DFT results

Within HSE06 on r2SCAN geometries, an O atom (bonded to 1 In, 1 Ga and 1 Zn at 1.82 to 2.21 Å) in amorphous InGaZnO4 (cooled at 270 K/ps) (defect-free, quenched sample 6) (remark: such values missed their lab check; a learned potential made the glass) is found to have a C_Q(¹⁷O) of 5.71 MHz.
Within GGA-PBEsol, the Σ25 (430)[001] symmetric tilt grain boundary in rock-salt TiN (remark: not checked against measurements) is found to have a σ$_{GB}$ (grain boundary energy) of 1.996 J/m².